Mn2 O8 Si3 [P1̄, triclinic] was studied in hybrid DFT (HSE06), where its calculated direct band gap equals 3.31 eV.